DFT results

formula & symmetry & case & functional & remark & result \\
\hline
amorphous In-Ga-Zn-O (In:Ga:Zn = 3:1:1) & - & O atom (bonded to 2 In and 1 Ga at 1.82 to 2.12 Å), defect-free, quenched sample 7 & r²SCAN & such values missed their lab check; a learned potential made the glass & ¹⁷O quadrupolar coupling constant C_Q 5.37 MHz; quadrupolar asymmetry 0.42 \\
TaN & P-62m, #189 & Ru at the Ta position, the lowest of the inequivalent sites & PBEsol on r²SCAN geometries & not checked against measurements; may not be converged with the cell's size & Ru impurity formation energy, referenced to bulk Ru and bulk Ta 3.28 eV \\
aqueous cleavage of the Sn-O bond of Sn(CH3)2(OH)-OSn(OH)2CH3 (a cluster model of a tin-oxo resist) by F⁻ & - & 3 further explicit waters, etchant at 1 mol/L, a path on which the metal first binds the new group & ωB97M-V/SMD//B3LYP-D4 & this method missed its lab check; rough, as its top isn't a saddle; the metal has fewer neighbors than in many solids, so may react far more easily than its film; the metal may hold too few waters; ωB97M-V's barriers on metals are below measured ones; forms with a further bridge, which can be much lower, were left out & Gibbs free energy of activation ΔG‡ at 25 °C for the greatest climb from the reactants or any previously reached minimum 26.2 kJ mol⁻¹; log10(k_Eyring/s⁻¹) per bond at 25 °C with 1 mol/L etchant 8.2 \\
formation of [MoO(C6H5O7)(H2O)2] from [MoO(OH)3(H2O)] and C6H8O7 in aqueous solution with release of 2 H2O & - & ligand, in any protonation state: citrate & ωB97M-V/SMD//B3LYP-D4 with no outer waters & not checked against measurements, and ωB97M-V/SMD's mean absolute error on binding constants is 9.3 log units & log K at 25 °C 5.6; standard free energy of reaction (ΔG°_r, 25 °C) -31.9 kJ mol⁻¹ \\